Computed values

amorphous Ga-Zn oxide (Ga:Zn = 1:2), O atom (bonded to 1 Ga and 3 Zn; 3.51 Å from the defect) at an O vacancy (charge 0; the missing O was bonded to 1 Ga and 2 Zn; nearest metals Ga at 1.5 Å, Zn at 1.5 Å, Zn at 2.1 Å, Ga at 3.2 Å and Zn at 3.4 Å); HSE06 on r2SCAN geometries (remark: such values missed their lab check; a learned potential made the glass); quadrupole coupling C_Q of ¹⁷O: -2.60 MHz